Simulation summary

clean Rh(111), surface Rh atom (bonded to 9 Rh, and to Cl and Al of the adsorbate; 0.1 Å above the adsorbate-free surface's top heavy atom; one of 2 alike) beside intact adsorbed AlCl3, adsorbed at an areal density of 1.01/nm² by r2SCAN ΔSCF on r2SCAN+rVV10 geometries (remark: its lab check passed, but had no case like this; at best metastable, as a reacted form is lower) -> BE(Rh 3d5/2) relative to the Fermi edge with single-line experimental calibration 307.00 eV, Rh 3d5/2 binding energy shift relative to the substrate peak -0.22 eV, initial-state component of the Rh 3d5/2 binding energy shift with respect to the substrate line -0.32 eV, final-state contribution to the Rh 3d5/2 core-level shift relative to the substrate peak 0.10 eV